Simulation summary

Q: What does HSE06 give for Ba1 F6 Re1 (11-20) (R-3m, rhombohedral) (11.2 Å thick layer)?
A: The ⟨dNN⟩ is 2.055 Å, the slab thickness between the outermost nuclei is 10.19 Å and the minimum interatomic distance is 1.936 Å.

Q: What does PBEsol give for Bi1 N1 O1 Th2 (100) (I-4m2, tetragonal) (8.1 Å thick layer)?
A: The ⟨dNN⟩ is 2.463 Å, the slab thickness between the outermost nuclei is 6.112 Å and the minimum interatomic distance is 2.172 Å.